DFT results

amorphous InZnO_x (In/Zn = 1/1), O atom (neighbours Zn at 2.05 Å (which has 4 O), In at 2.12 Å (6 O), In at 2.15 Å (5 O), In at 2.31 Å (7 O)), defect-free, melt-quenched sample 7, broadened by 1 eV, energy scale aligned to the experimental peak of ZnO | LAK with a full core hole on r2SCAN geometries (remark: not checked against measurements; a learned potential made the glass) | oxygen K-edge photoabsorption cross section at peak 1 of 3: 0.92 Mb | cross section at the 2nd of 3 maxima in the O K-edge NEXAFS: 0.74 Mb | O K-edge absorption cross section at the 3rd of 3 peaks: 0.36 Mb
In₃AlAs₄ (indium aluminum arsenide) in #215, Nb-for-In substitution (NbIn), ordered alloy | r2SCAN+rVV10 | nearest-neighbour Nb–As distance, charge state +2: 2.50 Å | displacement of Nb from the lattice site in charge state +2: 0.02 Å | nearest-neighbour Nb–As distance, charge state +1: 2.54 Å | displacement of Nb from the lattice site in charge state +1: 0.01 Å | nearest-neighbour Nb–As distance, charge state 0: 2.57 Å | displacement of Nb from the lattice site in charge state 0: 0.01 Å
layer of atomic N on the Si-terminated hexagonal MoSi2(10-11) surface, N at a coverage of 5.6 × 10¹⁸ atoms m⁻² | rev-vdW-DF2 (remark: this method missed its lab check on pure metals; the layer reconstructs the surface, and other reconstructions may be lower; metastable, as a structure with another adatom moved lies lower) | ⟨E_ads⟩ per N, reference NH₃(g) − 3/2 H₂(g), negative if exothermic: 0.06 eV
C at the position of one O atom in amorphous HfO₂ between Ru(0001) electrodes, within the amorphous HfO₂ layer, d = 9.2 Å from the electrode's outermost plane, interface 1, 3 Hf neighbours, 10.5×10¹³ cm^-2 | DFT-HSE06 (remark: one site in one model; includes a false magnetism of the electrode) | defect charge state q at the Fermi level of the electrode: 3 e | electron transfer to the electrode from the defect (QTAIM/Bader), number of electrons: 1.16 | C–O bond length, the shortest bond of the C atom: 1.360 Å | qB(C), the net Bader charge: 0.58 e